First-principles data

r2SCAN meta-GGA gives an isolated Al solute atom in Ti₃VN₄ (space group Pm-3m) (remark: it replaces V; with a chemical potential of -1.68 eV for the replaced atom) a solution energy relative to the elemental solute of -1.40 eV.
r2SCAN meta-GGA predicts that an isolated Rh solute atom in D03-ordered Fe₃Co (remark: it replaces Fe; with a chemical potential of -0.02 eV for the replaced atom) has a solution energy relative to the elemental solute of -0.54 eV.
r2SCAN+rVV10 gives an isolated Mn solute atom in 1T-HfTe₂ (space group P-3m1) (remark: it replaces Hf; with a chemical potential of -2.89 eV for the replaced atom) a solution energy relative to the elemental solute of -0.77 eV.
r2SCAN+rVV10 predicts that an isolated Mn solute atom in laitakarite (Bi₄Se₃) (space group R-3m) (remark: it replaces Bi; with a chemical potential of 0.0 eV for the replaced atom) has a solution energy relative to the elemental solute of -0.76 eV.